First-principles data

## TiSi2 (Fddd), interstitial Br, Br takes a site of Si and pushes that atom out, under 1 bar each of HBr and H2, if no compound forms
r2SCAN+rVV10 on rescaled r2SCAN geometries results
remark: not checked against measurements
log10 of the solubility in Br atoms per host atom (100 °C): -64.1
log10 of the solubility in Br atoms per host atom (400 °C): -37.9
log10 of the solubility in Br atoms per host atom (800 °C): -25.7